Simulation summary

1. Cs₂ScAlTe₄ in No. 5: GAM (remark: doubtful: it includes the strain energy of another functional's geometry) ΔH_mix relative to CsAlTe₂ (C2/c) and CsScTe₂ (C2/c) -17.79 meV per atom